Computed values

LaRu2SiAs (I4mm) by DFT-PBEsol → density of states within about 0.4 eV of the Fermi energy 0.448 states/eV per atom
SnTe2 (P63mc) by DFT (LDA) → density of states within about 0.4 eV of the Fermi energy 0.533 states/eV per atom